* cubic BaTiO<sub>3</sub>, (100) surface, against: water: HSE06, as a correction to r²SCAN+rVV10 (remark: from the mean of two faces 4.0 eV apart; the crystal distorts in a learned potential) ionisation energy calculated with HSE06 5.65 eV, HSE06 electron affinity 2.41 eV [experiment: BaTiO3 (phase not stated): electron affinity = 3.82 eV (conduction band minimum relative to vacuum)]
* tetragonal CuHg<sub>2</sub>GaS<sub>4</sub> [No. 121], (102) surface: HSE06, as a correction to r²SCAN+rVV10 ionisation energy calculated with HSE06 5.91 eV, HSE06 electron affinity 4.84 eV
* monoclinic ScTaO<sub>4</sub> [No. 15], (010) surface, atoms: as cut, against: SiC: HSE06, as a correction to r²SCAN ionisation energy calculated with HSE06 8.79 eV, HSE06 electron affinity 3.37 eV
* tetragonal In<sub>2</sub>GeTe [No. 122], (110) surface: HSE06, as a correction to r²SCAN+rVV10 ionisation energy calculated with HSE06 4.88 eV, hybrid-functional (HSE06) electron affinity at the most stable facet 4.22 eV
* molybdomenite (PbSeO<sub>3</sub>), (001) surface: HSE06, as a correction to r²SCAN+rVV10 ionisation energy calculated with HSE06 6.07 eV, HSE06 electron affinity 2.04 eV
* CaGeBr4 [R-3m], (0001) surface: HSE06, as a correction to r²SCAN+rVV10 ionisation energy calculated with HSE06 7.09 eV, hybrid-functional (HSE06) electron affinity at the most stable facet 4.13 eV
* tetragonal MgIn<sub>2</sub>GeN<sub>4</sub> [No. 121], (110) surface: HSE06, as a correction to r²SCAN+rVV10 ionisation energy calculated with HSE06 6.07 eV, HSE06 electron affinity 4.20 eV
* LiMn(CO3)2 [P-1], (01-1) surface: HSE06, as a correction to r²SCAN+rVV10 (remark: about 1.4 eV less on a face of like energy) ionisation energy calculated with HSE06 8.05 eV, hybrid-functional (HSE06) electron affinity at the most stable facet 5.02 eV
* stannite Cu<sub>2</sub>CdSnTe<sub>4</sub>, (110) surface, against: Si: HSE06, as a correction to r²SCAN+rVV10 ionisation energy calculated with HSE06 5.48 eV, HSE06 electron affinity 4.79 eV
* gamma-Li<sub>3</sub>PS<sub>4</sub>, (110) surface: HSE06, as a correction to r²SCAN+rVV10 ionisation energy calculated with HSE06 6.47 eV, hybrid-functional (HSE06) electron affinity at the most stable facet 2.55 eV
* cubic Ca<sub>4</sub>Nb<sub>6</sub>O<sub>19</sub> [No. 197], (211) surface: HSE06, as a correction to r²SCAN+rVV10 (remark: from the mean of two faces 0.3 eV apart; the crystal distorts in a learned potential) ionisation energy calculated with HSE06 7.79 eV, HSE06 electron affinity 4.26 eV
* zinc-blende InSb [F-43m], (110) surface: HSE06, as a correction to r²SCAN+rVV10 ionisation energy calculated with HSE06 4.77 eV, hybrid-functional (HSE06) electron affinity at the most stable facet 4.16 eV [experiment: ionisation energy = 4.77 eV (single crystal, (110) face, photoelectric threshold), electron affinity = 4.59 eV (single crystal, (110) face, photoelectric threshold minus gap)]
* half-Heusler ZrNiSn, (110) surface: HSE06, as a correction to r²SCAN+rVV10 ionisation energy calculated with HSE06 4.50 eV, HSE06 electron affinity 3.91 eV
* orthorhombic CsYHgS<sub>3</sub> [No. 63], (130) surface: HSE06, as a correction to r²SCAN+rVV10 ionisation energy calculated with HSE06 5.46 eV, HSE06 electron affinity 2.34 eV
* Ca3Al2O6 [R-3], (01-12) surface, atoms: as cut: HSE06, as a correction to r²SCAN ionisation energy calculated with HSE06 5.47 eV, HSE06 electron affinity 0.55 eV
* tetragonal CsK<sub>2</sub>PdF<sub>5</sub> [No. 127], (100) surface: HSE06, as a correction to r²SCAN+rVV10 (remark: about 1.0 eV more on a face of like energy) ionisation energy calculated with HSE06 6.71 eV, HSE06 electron affinity 2.03 eV